Simulation summary

O vacancy near the interface of amorphous Al2O3 on the (001) surface of bixbyite In2O3, interface 2, depth 1.1 Å into a-Al2O3, CN(Al) = 3, CN(In) = 1 by HSE (remark: one site in one model; one charge is only metastable; a charge may be bound only by the small cell; this method missed its lab check) → vertical level above valence band of bixbyite In2O3 (charge 0 to +1) 2.26 eV, relaxation energy after the vertical transition from charge 0 to +1 1.04 eV, configuration-coordinate difference ΔQ between the +1 and 0 charge states 5.2 amu^½ Å